Calculated properties

* fluorine incorporated in place of oxygen in a low-density amorphous InGaZnO4 network (mass density 4.75 g/cm³), oxygen position formerly bound to one zinc (2.06 Å) and two indium atoms (2.07, 2.09 Å): r2SCAN (remark: a learned potential made the glass; not checked against measurements; one site in one model) E_c − ε(1-/1+) -0.16 eV
* interstitial C at the metastable form of the coincidence interface of Al-terminated θ-CuAl2(001) with Ta-terminated WC-type TaN(0001), 1.08 nm² of interface per solute atom, surface cell ratio 3:15, relative rotation 15°, residual TaN strain 0.1% / -3.7%: r2SCAN (remark: not checked against measurements; an idealized interface, with no sites tried inside the TaN; the clean interface may be only metastable; the host has moments that may be an artifact; the conductor would break within itself first; the fracture surfaces are metastable) free-surface segregation energy (interstitial, bulk CuAl2 reference, solute on the CuAl2 fracture face, negative = binding) -0.73 eV